First-principles data

PBE0-D3(BJ) predicts that the gas-phase reaction HfCpCl3 → HfCl3 + Cp (remark: not checked against measurements) has a reaction entropy at 298 K and 1 bar of 191 J/(mol K).

ωB97X-D3(BJ) gives the gas-phase protolysis YCp3 + HCOOH → Y(HCOO)Cp2 + CpH a reaction entropy at 298 K and 1 bar of 31.4 J/(mol K) and a zero-point contribution to the reaction enthalpy of -4.9 kJ/mol.

ωB97X-D3(BJ) gives the gas-phase protolysis Rh(OH)Cl2 + H2O → Rh(OH)2Cl + HCl (remark: a ground state's spin is unsure) a reaction entropy at 298 K and 1 bar of -11.8 J/(mol K) and a zero-point contribution to the reaction enthalpy of -3.6 kJ/mol.

ωB97X-D3(BJ) predicts that the gas-phase insertion reaction of SiCl2 with RuF5 giving Ru(SiCl2F)F4 (remark: a species has a lower, rearranged form) has a reaction entropy at 298 K and 1 bar of -158.5 J/(mol K) and a zero-point contribution to the reaction enthalpy of 6.5 kJ/mol.

ωB97X-D3(BJ) predicts that the gas-phase silylation Ru(acac)2(CO)2 + SiH2Cl2 → Ru(SiHCl2)(acac)(CO)2 + Hacac (Hacac: acetylacetone (enol), acac: acetylacetonate) has a reaction entropy at 298 K and 1 bar of 23.6 J/(mol K) and a zero-point contribution to the reaction enthalpy of 5.7 kJ/mol.

ωB97X-D3(BJ) predicts that the gas-phase ligand exchange Sb(N(CH3)2)3 + Al(CH3)3 → Sb(N(CH3)2)2(CH3) + Al(N(CH3)2)(CH3)2 has a reaction entropy at 298 K and 1 bar of 6.1 J/(mol K) and a zero-point contribution to the reaction enthalpy of 5.3 kJ/mol.

ωB97X-D3(BJ) predicts that the gas-phase reaction Si(CH3)2(N(CH3)2)2 + SiH3NHSiH3 → Si(CH3)2(N(CH3)2)(N(SiH3)2) + HN(CH3)2 (second reactant: a molecular model of an imide bridge; surface modeled: silicon nitride) has a reaction entropy at 298 K and 1 bar of -11.6 J/(mol K).

PBE0-D3(BJ) gives the gas-phase reaction Rh2Cl2(PF3)4 → Rh2Cl2(PF3)3 + PF3 (remark: not checked against measurements) a reaction entropy at 298 K and 1 bar of 198 J/(mol K).